First-principles data

| compound | symmetry | functional | result |
|---|---|---|---|
| CsBiOSe | P4/nmm | HSE06 | net magnetization 0.00 μB per atom |
| ScSCl | Pmmn | r2SCAN+rVV10 | energy separation to the next band at the valence band maximum 0.19 eV; smallest splitting between the lowest and next conduction bands near the conduction band minimum 0.00 eV; smallest separation ΔE_min to the next band for near-edge hole states 0.14 eV; minimum in-plane me* 1.22 m₀; in-plane m*e,max/m*e,min 1.3 |
| ScRh2Ge2 | I4/mmm | r2SCAN | average volume per atom 16.6 Å3/atom |
| Zr3Tc2Ge3 | Cmcm | r2SCAN | calculated density 7.96 g/cm^3; energy above the lowest-energy combination of other phases 174 meV per atom; cohesive energy (E_coh) 5.79 eV atom⁻¹; density of states at the Fermi level 0.43 per eV per atom |